Relaxed structures from a DFT study of these cases:
- bis(ethylcyclopentadienyl)ruthenium adsorbed on bare Ta(110)
- the reaction Ru(EtCp)2 → Ru(EtCp)* + EtCp* (Ru(EtCp)2 = bis(ethylcyclopentadienyl)ruthenium) on bare Ta(110)
- the reaction Ru(EtCp)2 → C14H17Ru* + H* (by C-H scission; Ru(EtCp)2 = bis(ethylcyclopentadienyl)ruthenium) on bare Ta(110)

They can include metastable forms and reference structures, such as a clean host or a free molecule. Learned potentials proposed many of the starting structures, and made any amorphous part.

A slab (C14H18RuTa64), relaxed in r2SCAN+rVV10 with the first 32 atoms held:
97
Lattice="11.4097 0 0 -3.8032 10.7572 0 0 0 30" pbc="T T F"
Ta 0.951 1.345 6
Ta 3.803 1.345 6
Ta 6.656 1.345 6
Ta 9.508 1.345 6
Ta 0 4.034 6
Ta 2.852 4.034 6
Ta 5.705 4.034 6
Ta 8.557 4.034 6
Ta -0.951 6.723 6
Ta 1.902 6.723 6
Ta 4.754 6.723 6
Ta 7.606 6.723 6
Ta -1.902 9.412 6
Ta 0.951 9.412 6
Ta 3.803 9.412 6
Ta 6.656 9.412 6
Ta 0 0 8.329
Ta 2.852 0 8.329
Ta 5.705 0 8.329
Ta 8.557 0 8.329
Ta -0.951 2.689 8.329
Ta 1.902 2.689 8.329
Ta 4.754 2.689 8.329
Ta 7.606 2.689 8.329
Ta -1.902 5.379 8.329
Ta 0.951 5.379 8.329
Ta 3.803 5.379 8.329
Ta 6.656 5.379 8.329
Ta -2.852 8.068 8.329
Ta 0 8.068 8.329
Ta 2.852 8.068 8.329
Ta 5.705 8.068 8.329
Ta 0.948 1.343 10.64
Ta 3.802 1.337 10.637
Ta 9.504 1.354 10.637
Ta -0.006 4.033 10.634
Ta 2.856 4.034 10.645
Ta 8.557 4.042 10.65
Ta -1.898 9.409 10.641
Ta 0.949 9.404 10.649
Ta 6.657 9.426 10.611
Ta 6.653 1.35 10.652
Ta 5.71 4.043 10.652
Ta -0.95 6.723 10.653
Ta 1.913 6.727 10.673
Ta 4.752 6.718 10.687
Ta 7.6 6.73 10.656
Ta 3.793 9.409 10.659
Ta 4.771 2.669 12.848
Ta 0.896 5.377 12.842
Ta 2.831 0.013 12.894
Ta 8.517 0.046 12.862
Ta -0.938 2.686 12.886
Ta 1.907 2.687 12.867
Ta 7.631 2.7 12.905
Ta -1.898 5.376 12.91
Ta 6.673 5.355 12.947
Ta -2.835 8.068 12.887
Ta -0.032 8.092 12.899
Ta 5.732 8.172 12.895
Ta 1.876 10.75 12.894
Ta 7.6 10.737 12.884
Ta 3.808 5.301 13.004
Ta 2.841 8.114 13.022
C 4.57 7.521 14.708
C 5.1 6.074 14.767
H 6.179 5.907 15.047
H 5.323 8.334 14.98
C 3.258 7.531 15.412
C 4.025 5.315 15.489
H 1.035 5.317 15.572
H 2.717 8.427 15.696
H 4.091 4.275 15.771
C 2.938 6.193 15.854
H 0.549 7.629 16.298
H 4.482 10.113 16.28
C 1.626 5.753 16.404
Ru 4.717 6.835 16.892
C 0.816 6.871 17.04
H 1.789 4.926 17.1
H 5.981 10.606 17.066
C 4.897 10.552 17.19
H 8.326 0.817 17.255
H -0.115 6.48 17.452
H 7.039 8.488 17.488
H 1.375 7.357 17.842
H 7.23 5.85 17.972
C 6.292 7.885 17.983
C 6.391 6.479 18.228
C 5.018 8.344 18.448
C 4.5 9.747 18.423
H 3.41 9.716 18.512
C 5.174 6.055 18.849
C 4.332 7.205 18.984
H 4.937 5.05 19.163
H 4.863 10.257 19.323
H 3.345 7.221 19.42

A slab (C14H18RuTa64), relaxed in r2SCAN+rVV10 with the first 32 atoms held:
97
Lattice="11.4097 0 0 -3.8032 10.7572 0 0 0 30" pbc="T T F"
Ta 0.951 1.345 6
Ta 3.803 1.345 6
Ta 6.656 1.345 6
Ta 9.508 1.345 6
Ta 0 4.034 6
Ta 2.852 4.034 6
Ta 5.705 4.034 6
Ta 8.557 4.034 6
Ta -0.951 6.723 6
Ta 1.902 6.723 6
Ta 4.754 6.723 6
Ta 7.606 6.723 6
Ta -1.902 9.412 6
Ta 0.951 9.412 6
Ta 3.803 9.412 6
Ta 6.656 9.412 6
Ta 0 0 8.329
Ta 2.852 0 8.329
Ta 5.705 0 8.329
Ta 8.557 0 8.329
Ta -0.951 2.689 8.329
Ta 1.902 2.689 8.329
Ta 4.754 2.689 8.329
Ta 7.606 2.689 8.329
Ta -1.902 5.379 8.329
Ta 0.951 5.379 8.329
Ta 3.803 5.379 8.329
Ta 6.656 5.379 8.329
Ta -2.852 8.068 8.329
Ta 0 8.068 8.329
Ta 2.852 8.068 8.329
Ta 5.705 8.068 8.329
Ta 3.807 1.341 10.64
Ta 6.655 1.337 10.648
Ta 0.951 1.358 10.613
Ta -0.003 4.043 10.637
Ta 2.849 4.031 10.64
Ta 5.704 4.026 10.637
Ta -0.95 6.732 10.65
Ta 1.896 6.722 10.634
Ta 4.758 6.723 10.645
Ta 9.498 1.34 10.659
Ta 8.555 4.039 10.652
Ta 7.613 6.732 10.651
Ta -1.907 9.42 10.653
Ta 0.952 9.413 10.653
Ta 3.816 9.417 10.674
Ta 6.655 9.409 10.686
Ta 6.674 5.359 12.848
Ta 2.797 8.072 12.841
Ta 2.87 0 12.885
Ta 5.674 0.028 12.899
Ta 0.027 0.104 12.902
Ta 1.895 2.67 12.886
Ta 4.731 2.703 12.893
Ta 7.581 2.683 12.893
Ta 10.42 2.735 12.862
Ta -1.874 5.389 12.905
Ta 0.964 5.376 12.886
Ta 3.811 5.376 12.865
Ta -2.829 8.048 12.943
Ta 0.007 8.066 12.909
Ta 8.55 0.048 13.023
Ta 5.714 7.987 13.003
C 6.47 10.217 14.719
C 7.016 8.774 14.755
H 11.013 0.275 15.007
H 8.092 8.615 15.047
C 5.148 10.195 15.408
C 5.949 7.989 15.461
H 2.814 8.333 15.519
H 8.39 0.318 15.705
H 6.039 6.949 15.735
C 4.843 8.844 15.827
H 10.215 2.03 16.264
H 3.865 6.256 16.38
C 3.531 8.394 16.364
Ru 6.591 9.498 16.9
H 3.127 9.179 17.012
H 0.317 2.46 17.064
C 3.575 7.05 17.072
C -0.769 2.453 17.178
H -1.1 3.491 17.236
H 2.591 6.793 17.464
H 1.326 0.338 17.592
H 4.288 7.066 17.9
H -2.378 8.455 18.095
C -3.262 10.514 18.054
C -3.21 9.108 18.309
C 10.195 1.67 18.408
C 10.672 0.252 18.458
H 9.104 1.672 18.475
C 6.945 8.719 18.874
C 6.128 9.891 18.965
H 6.671 7.723 19.185
H 10.556 2.176 19.312
H 5.119 9.935 19.35

A slab (C14H18RuTa64), relaxed in r2SCAN+rVV10 with the first 32 atoms held:
97
Lattice="11.4097 0 0 -3.8032 10.7572 0 0 0 30" pbc="T T F"
Ta 0.951 1.345 6
Ta 3.803 1.345 6
Ta 6.656 1.345 6
Ta 9.508 1.345 6
Ta 0 4.034 6
Ta 2.852 4.034 6
Ta 5.705 4.034 6
Ta 8.557 4.034 6
Ta -0.951 6.723 6
Ta 1.902 6.723 6
Ta 4.754 6.723 6
Ta 7.606 6.723 6
Ta -1.902 9.412 6
Ta 0.951 9.412 6
Ta 3.803 9.412 6
Ta 6.656 9.412 6
Ta 0 0 8.329
Ta 2.852 0 8.329
Ta 5.705 0 8.329
Ta 8.557 0 8.329
Ta -0.951 2.689 8.329
Ta 1.902 2.689 8.329
Ta 4.754 2.689 8.329
Ta 7.606 2.689 8.329
Ta -1.902 5.379 8.329
Ta 0.951 5.379 8.329
Ta 3.803 5.379 8.329
Ta 6.656 5.379 8.329
Ta -2.852 8.068 8.329
Ta 0 8.068 8.329
Ta 2.852 8.068 8.329
Ta 5.705 8.068 8.329
Ta 0.96 1.329 10.637
Ta 9.517 1.342 10.644
Ta -0.01 4.05 10.637
Ta 2.844 4.037 10.644
Ta -0.952 6.741 10.614
Ta 1.903 6.736 10.64
Ta -1.9 9.396 10.615
Ta 6.654 9.4 10.64
Ta 3.816 1.345 10.656
Ta 6.653 1.364 10.652
Ta 5.707 4.015 10.653
Ta 8.544 4.035 10.656
Ta 4.746 6.712 10.661
Ta 7.606 6.706 10.662
Ta 0.952 9.431 10.662
Ta 3.812 9.424 10.661
Ta -0.855 2.635 12.863
Ta 1.806 2.745 12.862
Ta -1.904 5.39 12.915
Ta 0.921 5.424 12.884
Ta 3.719 5.423 12.872
Ta 5.716 8.017 12.888
Ta -2.844 8.081 12.876
Ta -0.009 8.056 12.876
Ta 2.842 8.118 12.888
Ta -3.773 10.713 12.884
Ta -0.947 10.747 12.916
Ta 4.838 10.715 12.872
Ta 4.656 2.696 12.978
Ta 7.705 2.684 12.977
Ta 5.733 0.069 13.066
Ta 6.629 5.308 13.066
C 4.116 0.87 14.662
C 8.25 4.51 14.663
H 3.251 0.18 14.974
H 9.114 5.202 14.974
H 6.461 5.944 15.113
H 2.097 10.187 15.108
C 5.454 0.448 15.28
H 9.222 2.527 15.304
Ru 6.185 2.689 15.335
H 3.149 2.854 15.307
C 6.912 4.928 15.283
C 4.01 2.193 15.41
C 8.36 3.186 15.408
C 5.594 1.001 16.603
C 6.775 4.373 16.607
H 4.831 6.444 16.566
H 3.745 9.696 16.551
H 8.338 0.499 16.694
C 4.649 2.061 16.695
C 7.722 3.315 16.694
H 4.031 4.888 16.706
C 4.654 5.606 17.244
C 3.918 10.532 17.232
H 4.436 2.651 17.575
H 7.937 2.723 17.573
C 6.41 0.396 17.702
C 5.963 4.975 17.71
H 4.085 5.985 18.094
H 4.493 10.154 18.079
H 6.581 5.743 18.192
H 1.993 10.379 18.18
H 6.59 1.152 18.473
H 5.779 4.216 18.476

A slab (C14H18RuTa64), relaxed in r2SCAN+rVV10 with the first 32 atoms held:
97
Lattice="11.4097 0 0 -3.8032 10.7572 0 0 0 30" pbc="T T F"
Ta 0.951 1.345 6
Ta 3.803 1.345 6
Ta 6.656 1.345 6
Ta 9.508 1.345 6
Ta 0 4.034 6
Ta 2.852 4.034 6
Ta 5.705 4.034 6
Ta 8.557 4.034 6
Ta -0.951 6.723 6
Ta 1.902 6.723 6
Ta 4.754 6.723 6
Ta 7.606 6.723 6
Ta -1.902 9.412 6
Ta 0.951 9.412 6
Ta 3.803 9.412 6
Ta 6.656 9.412 6
Ta 0 0 8.329
Ta 2.852 0 8.329
Ta 5.705 0 8.329
Ta 8.557 0 8.329
Ta -0.951 2.689 8.329
Ta 1.902 2.689 8.329
Ta 4.754 2.689 8.329
Ta 7.606 2.689 8.329
Ta -1.902 5.379 8.329
Ta 0.951 5.379 8.329
Ta 3.803 5.379 8.329
Ta 6.656 5.379 8.329
Ta -2.852 8.068 8.329
Ta 0 8.068 8.329
Ta 2.852 8.068 8.329
Ta 5.705 8.068 8.329
Ta 0.951 1.343 10.645
Ta 3.8 1.342 10.638
Ta 6.657 1.344 10.648
Ta 9.512 1.342 10.635
Ta 0.003 4.03 10.635
Ta 2.855 4.033 10.641
Ta 8.554 4.035 10.646
Ta -0.952 6.723 10.648
Ta 1.901 6.723 10.648
Ta -1.9 9.418 10.639
Ta 3.805 9.413 10.649
Ta 6.657 9.409 10.644
Ta 5.699 4.041 10.654
Ta 4.754 6.726 10.676
Ta 7.599 6.727 10.653
Ta 0.949 9.414 10.65
Ta 2.837 0.014 12.896
Ta 5.688 0.011 12.902
Ta 8.547 0.021 12.866
Ta -0.938 2.682 12.888
Ta 1.92 2.706 12.872
Ta 4.748 2.677 12.87
Ta 7.628 2.678 12.889
Ta 6.707 5.346 12.879
Ta -1.886 5.361 12.889
Ta 0.929 5.383 12.862
Ta -2.841 8.076 12.874
Ta -0.019 8.084 12.901
Ta 2.795 8.102 12.935
Ta 7.596 10.733 12.876
Ta 3.786 5.342 13.016
Ta 5.738 8.107 13.027
C 4.042 7.207 14.789
H 3.096 7.85 14.961
H 3.123 5.184 15.378
C 4.009 5.817 15.366
C 5.313 7.762 15.368
H 5.574 8.82 15.373
H 6.24 3.71 15.908
H 1.051 6.325 16.017
C 5.226 5.543 16.105
C 6.015 6.729 16.088
H 3.855 3.076 16.16
H 6.999 6.84 16.52
C 5.628 4.221 16.668
H -0.37 5.594 16.758
C 0.419 6.331 16.91
C 4.455 3.326 17.041
H -0.052 7.315 16.961
Ru 4.131 7.155 17.076
H 1.777 8.846 17.372
H 4.808 2.386 17.465
H 6.284 4.391 17.527
H 3.804 3.814 17.77
C 2.5 8.306 17.968
H 1.601 4.991 18.121
C 1.23 6.02 18.161
H 4.126 9.82 18.251
C 2.39 6.939 18.384
C 3.751 8.822 18.425
H 0.578 6.072 19.042
C 3.586 6.623 19.107
C 4.425 7.782 19.133
H 3.811 5.667 19.556
H 5.395 7.856 19.599

A slab (C14H18RuTa64), relaxed in r2SCAN+rVV10 with the first 32 atoms held:
97
Lattice="11.4097 0 0 -3.8032 10.7572 0 0 0 30" pbc="T T F"
Ta 0.951 1.345 6
Ta 3.803 1.345 6
Ta 6.656 1.345 6
Ta 9.508 1.345 6
Ta 0 4.034 6
Ta 2.852 4.034 6
Ta 5.705 4.034 6
Ta 8.557 4.034 6
Ta -0.951 6.723 6
Ta 1.902 6.723 6
Ta 4.754 6.723 6
Ta 7.606 6.723 6
Ta -1.902 9.412 6
Ta 0.951 9.412 6
Ta 3.803 9.412 6
Ta 6.656 9.412 6
Ta 0 0 8.329
Ta 2.852 0 8.329
Ta 5.705 0 8.329
Ta 8.557 0 8.329
Ta -0.951 2.689 8.329
Ta 1.902 2.689 8.329
Ta 4.754 2.689 8.329
Ta 7.606 2.689 8.329
Ta -1.902 5.379 8.329
Ta 0.951 5.379 8.329
Ta 3.803 5.379 8.329
Ta 6.656 5.379 8.329
Ta -2.852 8.068 8.329
Ta 0 8.068 8.329
Ta 2.852 8.068 8.329
Ta 5.705 8.068 8.329
Ta 0.951 1.348 10.64
Ta 2.836 4.028 10.622
Ta -0.002 4.054 10.614
Ta -0.969 6.723 10.635
Ta 1.892 6.734 10.633
Ta 4.763 6.732 10.608
Ta -1.898 9.419 10.64
Ta 0.942 9.424 10.628
Ta 3.782 9.402 10.582
Ta 6.662 9.406 10.64
Ta 6.654 1.345 10.675
Ta 3.835 1.371 10.668
Ta 9.508 1.355 10.683
Ta 5.713 4.031 10.715
Ta 8.555 4.049 10.697
Ta 7.595 6.682 10.677
Ta 3.66 5.52 12.832
Ta 2.907 0.049 12.874
Ta 5.669 0 12.896
Ta -0.827 2.689 12.923
Ta 1.894 2.705 12.864
Ta 0.877 5.399 12.862
Ta 5.709 8.021 12.865
Ta 8.549 8.046 12.854
Ta -0.045 8.093 12.863
Ta 2.818 8.175 12.878
Ta 4.793 10.598 12.857
Ta -3.697 10.694 12.89
Ta -1.886 5.458 12.982
Ta 7.723 2.604 13.059
Ta 4.725 2.716 13.138
Ta 6.583 5.337 13.126
C 8.417 1.129 14.706
C 4.62 4.852 14.708
H 9.092 0.199 14.817
C 9.254 2.376 14.82
H 3.647 5.57 14.791
H 10.368 2.092 14.91
H 3.574 2.852 15.077
H -0.941 5.125 15.062
Ru 6.556 3.316 15.344
C 4.404 3.532 15.381
H 8.834 5.842 15.424
H 6.213 6.332 15.383
C 5.76 5.344 15.535
C 7.373 1.252 15.752
C -1.658 5.418 15.862
H 6.708 0.429 15.986
C 8.707 3.113 15.999
H -1.154 6.216 16.407
H 4.475 0.826 16.682
C 7.774 2.26 16.677
C 9.444 4.201 16.712
C 4.869 3.573 16.751
C 5.731 4.702 16.828
H 2.878 1.542 16.852
H -1.015 3.792 17.086
C 3.819 1.357 17.376
H 8.868 4.502 17.592
H 7.485 2.347 17.717
H 6.274 5.03 17.705
C 4.453 2.657 17.857
H 3.604 0.698 18.217
H 5.317 2.444 18.496
H 3.741 3.194 18.495

A slab (C14H18RuTa64), relaxed in r2SCAN+rVV10 with the first 32 atoms held:
97
Lattice="11.4097 0 0 -3.8032 10.7572 0 0 0 30" pbc="T T F"
Ta 0.951 1.345 6
Ta 3.803 1.345 6
Ta 6.656 1.345 6
Ta 9.508 1.345 6
Ta 0 4.034 6
Ta 2.852 4.034 6
Ta 5.705 4.034 6
Ta 8.557 4.034 6
Ta -0.951 6.723 6
Ta 1.902 6.723 6
Ta 4.754 6.723 6
Ta 7.606 6.723 6
Ta -1.902 9.412 6
Ta 0.951 9.412 6
Ta 3.803 9.412 6
Ta 6.656 9.412 6
Ta 0 0 8.329
Ta 2.852 0 8.329
Ta 5.705 0 8.329
Ta 8.557 0 8.329
Ta -0.951 2.689 8.329
Ta 1.902 2.689 8.329
Ta 4.754 2.689 8.329
Ta 7.606 2.689 8.329
Ta -1.902 5.379 8.329
Ta 0.951 5.379 8.329
Ta 3.803 5.379 8.329
Ta 6.656 5.379 8.329
Ta -2.852 8.068 8.329
Ta 0 8.068 8.329
Ta 2.852 8.068 8.329
Ta 5.705 8.068 8.329
Ta 0.965 1.347 10.614
Ta 6.668 1.35 10.626
Ta 9.514 1.337 10.641
Ta 0.003 4.033 10.638
Ta 2.858 4.036 10.644
Ta 5.706 4.038 10.638
Ta 8.555 4.028 10.635
Ta -0.964 6.709 10.602
Ta 4.741 6.714 10.623
Ta 7.607 6.721 10.641
Ta 6.655 9.408 10.613
Ta 3.803 1.337 10.675
Ta 1.895 6.727 10.656
Ta -1.897 9.394 10.667
Ta 0.95 9.414 10.697
Ta 3.804 9.415 10.687
Ta 0.052 0.073 12.872
Ta 1.846 2.672 12.859
Ta 7.555 2.653 12.878
Ta 10.39 2.728 12.874
Ta 4.704 2.757 12.868
Ta 1.009 5.307 12.881
Ta 6.732 5.314 12.888
Ta -1.836 5.373 12.884
Ta 3.837 5.397 12.891
Ta 5.65 7.964 12.89
Ta 5.752 0.105 13.038
Ta -0.042 7.961 12.959
Ta 8.475 8.021 13.008
Ta 2.731 8.093 13.037
Ta -0.857 10.664 13.017
Ta 4.857 10.743 12.978
Ru 6.733 9.306 14.63
C -0.073 9.306 14.849
C 1.184 8.432 14.861
C 2.352 9.391 14.943
C 0.43 10.737 14.944
C 1.867 10.74 15.24
H 3.282 9.069 15.419
H 3.626 0.732 15.458
H 1.172 7.629 15.598
H -0.832 9.018 15.577
H 9.849 1.783 15.936
H 0.939 2.03 15.934
H 7.367 0.946 16.106
H 5.91 1.907 16.125
C 6.286 0.889 16.272
H 8.511 7.793 16.518
C 7.78 8.587 16.547
C -3.361 9.988 16.534
H -2.384 10.443 16.461
C 6.373 8.421 16.709
C 6.827 10.694 16.669
C 10.451 1.42 16.782
C 0.348 2.198 16.841
H 5.85 7.481 16.788
C 5.791 9.718 16.753
H 0.156 3.27 16.904
H 4.746 9.936 16.916
C 5.986 0.414 17.696
H 9.856 1.628 17.678
H 0.949 1.903 17.704
H 4.911 0.409 17.885
H 2.55 10.155 17.858
H 6.457 1.068 18.432

A slab (C14H18RuTa64), relaxed in r2SCAN+rVV10 with the first 32 atoms held:
97
Lattice="11.4097 0 0 -3.8032 10.7572 0 0 0 30" pbc="T T F"
Ta 0.951 1.345 6
Ta 3.803 1.345 6
Ta 6.656 1.345 6
Ta 9.508 1.345 6
Ta 0 4.034 6
Ta 2.852 4.034 6
Ta 5.705 4.034 6
Ta 8.557 4.034 6
Ta -0.951 6.723 6
Ta 1.902 6.723 6
Ta 4.754 6.723 6
Ta 7.606 6.723 6
Ta -1.902 9.412 6
Ta 0.951 9.412 6
Ta 3.803 9.412 6
Ta 6.656 9.412 6
Ta 0 0 8.329
Ta 2.852 0 8.329
Ta 5.705 0 8.329
Ta 8.557 0 8.329
Ta -0.951 2.689 8.329
Ta 1.902 2.689 8.329
Ta 4.754 2.689 8.329
Ta 7.606 2.689 8.329
Ta -1.902 5.379 8.329
Ta 0.951 5.379 8.329
Ta 3.803 5.379 8.329
Ta 6.656 5.379 8.329
Ta -2.852 8.068 8.329
Ta 0 8.068 8.329
Ta 2.852 8.068 8.329
Ta 5.705 8.068 8.329
Ta 3.786 1.306 10.611
Ta 6.666 1.345 10.649
Ta 5.728 4.055 10.624
Ta -0.934 6.724 10.593
Ta 1.924 6.701 10.632
Ta -1.918 9.414 10.612
Ta 3.813 9.415 10.646
Ta 0.933 1.365 10.666
Ta 9.498 1.37 10.663
Ta -0.008 4.034 10.656
Ta 2.861 4.024 10.673
Ta 8.536 4.038 10.679
Ta 4.759 6.726 10.66
Ta 7.613 6.733 10.658
Ta 0.97 9.405 10.654
Ta 6.639 9.422 10.651
Ta 4.702 2.611 12.833
Ta 0.009 7.986 12.83
Ta -0.009 0.056 12.929
Ta 1.014 5.376 12.896
Ta -1.847 5.468 12.891
Ta 2.851 8.036 12.877
Ta 5.656 8.083 12.909
Ta 8.507 8.158 12.869
Ta -0.97 10.637 12.895
Ta 4.806 10.75 12.888
Ta 1.821 2.693 12.983
Ta 10.415 2.758 12.979
Ta 3.829 5.377 12.978
Ta 6.641 5.467 13.015
Ta 1.999 10.715 13.027
Ta 7.56 2.671 13.084
H 0.364 1.741 14.04
C 4.083 0.849 14.367
C 8.884 3.724 14.7
C 8.393 5.197 14.672
Ru 5.576 3.791 14.825
C 3.843 2.19 14.992
H 9.175 5.962 14.962
H 2.819 2.619 15.06
H 9.886 3.557 15.154
H 1.469 9.889 15.248
C 5.01 0.195 15.296
C 7.818 3.077 15.546
C 7.176 5.277 15.502
H 7.985 2.075 15.926
H 6.865 6.234 15.907
C 4.61 2.245 16.228
C 7.06 4.062 16.284
C 5.284 0.994 16.398
H 3.271 9.594 16.709
H 4.339 2.896 17.054
C 6.095 0.568 17.58
H 7.015 1.16 17.631
H 1.771 9.216 17.561
C 2.662 9.847 17.58
C 6.768 4.079 17.755
H 5.955 4.787 17.949
H 6.423 3.103 18.094
H 8.359 5.48 18.248
H 8.827 3.784 18.382
H 5.545 0.819 18.496
H 3.236 9.596 18.473
C 8.011 4.491 18.55
H 7.799 4.517 19.621

A slab (C14H18RuTa64), relaxed in r2SCAN+rVV10 with the first 32 atoms held:
97
Lattice="11.4097 0 0 -3.8032 10.7572 0 0 0 30" pbc="T T F"
Ta 0.951 1.345 6
Ta 3.803 1.345 6
Ta 6.656 1.345 6
Ta 9.508 1.345 6
Ta 0 4.034 6
Ta 2.852 4.034 6
Ta 5.705 4.034 6
Ta 8.557 4.034 6
Ta -0.951 6.723 6
Ta 1.902 6.723 6
Ta 4.754 6.723 6
Ta 7.606 6.723 6
Ta -1.902 9.412 6
Ta 0.951 9.412 6
Ta 3.803 9.412 6
Ta 6.656 9.412 6
Ta 0 0 8.329
Ta 2.852 0 8.329
Ta 5.705 0 8.329
Ta 8.557 0 8.329
Ta -0.951 2.689 8.329
Ta 1.902 2.689 8.329
Ta 4.754 2.689 8.329
Ta 7.606 2.689 8.329
Ta -1.902 5.379 8.329
Ta 0.951 5.379 8.329
Ta 3.803 5.379 8.329
Ta 6.656 5.379 8.329
Ta -2.852 8.068 8.329
Ta 0 8.068 8.329
Ta 2.852 8.068 8.329
Ta 5.705 8.068 8.329
Ta -0.021 4.009 10.546
Ta 0.98 1.33 10.63
Ta 3.817 1.334 10.646
Ta 6.659 1.363 10.632
Ta 9.514 1.359 10.608
Ta 2.846 4.019 10.638
Ta 8.537 4.063 10.625
Ta -0.958 6.713 10.64
Ta 5.686 4.046 10.65
Ta 1.9 6.714 10.687
Ta 4.739 6.727 10.719
Ta 7.581 6.736 10.656
Ta -1.882 9.404 10.66
Ta 0.972 9.394 10.727
Ta 3.809 9.418 10.653
Ta 6.669 9.416 10.656
Ta -0.956 2.742 12.811
Ta 0.856 5.233 12.845
Ta 0.048 0.029 12.862
Ta 2.829 0.023 12.878
Ta 5.787 0.063 12.912
Ta 8.565 0.069 12.879
Ta 1.957 2.605 12.901
Ta 4.785 2.665 12.902
Ta 7.607 2.75 12.875
Ta 6.682 5.337 12.891
Ta 9.438 5.402 12.902
Ta -2.846 8.088 12.896
Ta 3.719 5.31 13.002
Ta 0.007 7.954 13.048
Ta 5.805 8.072 12.997
Ta 2.941 8.141 13.103
C 2.037 5.513 14.785
C 0.797 6.432 14.807
H -0.458 9.182 14.781
C 3.224 6.438 14.857
C 1.305 7.849 14.859
Ru 4.297 9.367 14.956
C 2.769 7.813 15.297
H 10.487 0.542 15.387
H 4.119 6.09 15.386
H 1.986 4.702 15.51
C 0.423 8.901 15.477
H 8.304 2.222 15.598
H 0.063 6.134 15.553
H 1.003 9.829 15.56
H 7.051 8.669 15.929
C 5.973 10.639 15.873
H 5.989 1.342 16.134
C 6.189 9.261 16.201
H 2.798 7.935 16.38
C 8.57 0.324 16.507
C 8.072 1.731 16.555
H -0.959 7.723 16.673
H 6.296 2.922 16.849
C -0.251 8.543 16.797
C 6.593 1.873 16.875
C 5.107 8.848 17.014
H -0.799 9.403 17.187
C 4.229 9.962 17.191
H 8.667 2.272 17.302
H 4.968 7.855 17.415
H 0.497 8.244 17.536
H 3.31 9.96 17.759
H 6.355 1.479 17.866
